Computed values

r²SCAN+rVV10 run on film of Co (0001) on CaTiO3 (100) (orthorhombic perovskite structure) finished: interfacial distance = 1.46 angstrom
r²SCAN+rVV10 run on film of Mg (0001) on YF3 (001) (β-YF3 structure) finished: interfacial distance = 1.71 angstrom
r²SCAN+rVV10 run on Ru(0001) on BiOCl(001) (matlockite structure) finished: interfacial distance = 2.43 angstrom
r²SCAN+rVV10 run on In(101) on BaF2(110) (fluorite structure) finished: interfacial distance = 2.90 angstrom
r²SCAN+rVV10 run on film of CuAu (101) on Si3N4 (0001) (β-silicon nitride structure) finished: interfacial distance = 1.62 angstrom
r²SCAN+rVV10 run on Fe(110) on N-ended TaN(10−12) (tungsten carbide structure) finished: interfacial distance = 1.40 angstrom
r²SCAN+rVV10 run on film of Sn (100) on ZrO2 (100) (polar orthorhombic hafnia structure) finished: interfacial distance = 2.19 angstrom
r²SCAN+rVV10 run on Sb(0001) on Ta3N5(011) (pseudobrookite structure) finished: interfacial distance = 1.77 angstrom
r²SCAN+rVV10 run on film of Ni (001) on MgSiN2 (100) (β-NaFeO2 structure) finished: interfacial distance = 1.76 angstrom
r²SCAN+rVV10 run on film of Ni (111) on Al2O3 (100) (β-gallia structure) finished: interfacial distance = 2.30 angstrom
r²SCAN+rVV10 run on film of Ag (111) on Al2O3 (11−20) (corundum structure) finished: interfacial distance = 2.21 angstrom
r²SCAN+rVV10 run on film of Sb (0001) on YF3 (001) (β-YF3 structure) finished: interfacial distance = 2.49 angstrom
r²SCAN+rVV10 run on Zn(0001) on Hf-ended SrHfO3(010) (orthorhombic perovskite structure) finished: interfacial distance = 2.50 angstrom
r²SCAN+rVV10 run on film of Rh (001) on ReO3 (110) (rhenium trioxide structure) finished: interfacial distance = 1.50 angstrom
r²SCAN+rVV10 run on K(110) on MgO(110) (rock salt structure) finished: interfacial distance = 2.35 angstrom
r²SCAN+rVV10 run on film of Fe (110) on Sc2O3 (110) (bixbyite structure) finished: interfacial distance = 1.78 angstrom
r²SCAN+rVV10 run on film of Zr (0001) on Si2N2O (010) (sinoite structure) finished: interfacial distance = 1.58 angstrom
r²SCAN+rVV10 run on film of Nb (110) on Ta-terminated TaN (0001) (tungsten carbide structure) finished: interfacial distance = 2.47 angstrom
r²SCAN+rVV10 run on Ir(111) on V2O5(001) (shcherbinaite structure) finished: interfacial distance = 2.01 angstrom
r²SCAN+rVV10 run on film of V (110) on LaAlO3 (10−14) (rhombohedral perovskite structure) finished: interfacial distance = 1.41 angstrom
r²SCAN+rVV10 run on film of CuZn (110) on ZrO2 (100) (polar orthorhombic hafnia structure) finished: interfacial distance = 1.80 angstrom
r²SCAN+rVV10 run on film of RuAl (110) on CaO (110) (rock salt structure) finished: interfacial distance = 2.32 angstrom
r²SCAN+rVV10 run on film of Ni (001) on Li3PO4 (110) (lithiophosphate structure) finished: interfacial distance = 2.00 angstrom
r²SCAN+rVV10 run on film of CuZn (110) on LiYF4 (101) (scheelite structure) finished: interfacial distance = 2.24 angstrom
r²SCAN+rVV10 run on Ir(001) on Sn-ended CaSnO3(010) (orthorhombic perovskite structure) finished: interfacial distance = 1.95 angstrom
r²SCAN+rVV10 run on film of Pd (111) on KMgF3 (110) (cubic perovskite structure) finished: interfacial distance = 2.19 angstrom
r²SCAN+rVV10 run on Pt(001) on Ta2C(0001) (anti-CdI2 structure) finished: interfacial distance = 2.09 angstrom
r²SCAN+rVV10 run on film of Sn (100) on Li2O (111) (antifluorite structure) finished: interfacial distance = 2.84 angstrom
r²SCAN+rVV10 run on film of TiN (001) on ZnTiO3 (10−14) (ilmenite structure) finished: interfacial distance = 1.75 angstrom
r²SCAN+rVV10 run on Ag(001) on HfO2(111) (baddeleyite structure) finished: interfacial distance = 2.04 angstrom
r²SCAN+rVV10 run on film of CuPd (110) on In2O3 (11−20) (corundum structure) finished: interfacial distance = 1.33 angstrom
r²SCAN+rVV10 run on film of CuPd (110) on YOF (0001) (rhombohedral oxyfluoride structure) finished: interfacial distance = 2.38 angstrom